Crystal & Symmetry & Case & Method & Electron work function [eV] \\
\hline
orthorhombic RuAsN & Pmn2$_{1}$ & (100) facet, t$_{film}$ = 8.5 Å & r²SCAN & 4.42 \\
L12 Pd$_{3}$Fe & - & (111) facet, t$_{film}$ = 6.6 Å & GGA-PBE & 4.90 \\
trigonal PdTeSe & P3m1 & (11-20) facet, t$_{film}$ = 5.8 Å & GGA-PBE & 4.90 \\
monoclinic PdNiGeSi & P2$_{1}$/m & (001) facet, t$_{film}$ = 18.0 Å & r2SCAN+rVV10 & 4.69 \\
monoclinic Hf$_{2}$ZrSe$_{3}$Te$_{3}$ & Cm & 2D slab, 1 ML & optB88-vdW & 5.12 \\
MoN & - & (11-20) film, about 7 Å thick, with Ti for the outermost Mo & GGA-PBE & 3.70 \\
monoclinic Ti$_{2}$CoCu & P2$_{1}$/m & (010) facet, t$_{film}$ = 4.5 Å & GGA-PBEsol & 3.20 \\
tetragonal CuSnO$_{2}$ & P4mm & 2D slab, 1 ML & PBE+D3(BJ) & 5.11 \\